Calculated properties

| formula | space group | method | strongest infrared line wavenumber [1/cm] | intensity of the strongest infrared line [km/mol] | total IR intensity [km/mol] | maximum polar-mode LO frequency ωLO [1/cm] |
|---|---|---|---|---|---|---|
| BaLu6Ge7O24 | P21/m | r2SCAN | 715 | 2882 | 25340 | 964 |
| ZnInGaTe4 | I-4 | r2SCAN+rVV10 and r2SCAN | 195 | 261 | 1010 | 222 |
| BaTeS3 | Pnma | r2SCAN+rVV10 and r2SCAN | 191 | 411 | 1388 | 371 |
| CaPtF6 | P-31c | r2SCAN | 567 | 481 | 1954 | 648 |
| La2Ti2O7 | C2/m | r2SCAN | 643 | 3620 | 13383 | 901 |
| claudetite II (As2O3) | P21/c | r2SCAN+rVV10 and r2SCAN | 634 | 761 | 3878 | 838 |
| Hf3Pd4Sb4 | I-42m | r2SCAN | 186 | 549 | 1282 | 205 |
| Sr2Zn3As2O2 | I4/mmm | r2SCAN | 276 | 1593 | 4802 | 491 |
| Na2SrMg(PO4)2 | C2/c | r2SCAN | 1030 | 1426 | 7763 | 1176 |
| LaYGa2O6 | Pmc21 | r2SCAN | 286 | 1430 | 8519 | 680 |
| ZrS3 | Cmcm | r2SCAN+rVV10 and r2SCAN | 242 | 682 | 1030 | 533 |
| PtP2O6F2 | P-3 | r2SCAN+rVV10 and r2SCAN | 1037 | 6098 | 8446 | 1187 |
| MgAl2S4 | R-3m | r2SCAN+rVV10 and r2SCAN | 363 | 1618 | 3127 | 596 |
| MnC6N2H4Br2 | P21 | r2SCAN+rVV10 and HSE06 | 2314 | 174 | 1532 | 3199 |
| BaTeO4 | P21/c | r2SCAN | 334 | 379 | 3345 | 780 |
| half-Heusler TaIrGe | - | r2SCAN | 208 | 766 | 971 | 246 |